Computed values

bare Pnma-NiSi(010) (shortest cell edge along b), Co atom (bonded to 3 C, and to 2 Si and 2 Ni of the surface) of intact adsorbed CoCp(CO)2, at a coverage of 0.89/nm² / PBEsol ΔSCF on r2SCAN+rVV10 geometries (remark: its lab check passed, but had no case like this; the thin slab distorts; the surface is metastable, as it has a lower form; partly dissociated, with a bond stretched by over 18%; its calibration, in a metal, may not carry over; less sure for a transition metal in a compound) / EB(Co 2p3/2) (EF = 0, calibrated to one experimental line): 779.01 eV
(111)-oriented CoSi2 with a bare surface ending in the atomic planes Si, Co, Si, surface Co atom (bonded to 7 Si, and to C of the adsorbate; 0.5 Å below the adsorbate-free surface's top heavy atom) beside intact adsorbed Co2(CO)8, at a coverage of 0.91/nm² / r2SCAN ΔSCF on r2SCAN+rVV10 geometries (remark: its lab check passed, but had no case like this; its calibration, in a metal, may not carry over; at best metastable, as a reacted form is lower) / EB(Co 2p3/2) (EF = 0, calibrated to one experimental line): 778.85 eV